HSE06 gives Pt at an interstitial site (Pt(i)) in cubic ordered In0.25Al0.75As [P-43m, No. 215] (ordered alloy, chemical potentials referenced to the elemental phases) (remark: a lower state may be missing; a hybrid suits this metal reservoir poorly; not checked against measurements) an energy of defect formation with the Fermi level at the gap centre of 1.00 eV, a ground-state defect charge for EF − EV = Eg/2 of 0.00 e, a formation energy at the VBM for charge state +1 of 0.60 eV, a formation energy at the VBM for charge state 0 of 1.00 eV and a formation energy at the VBM for charge state -1 of 3.12 eV.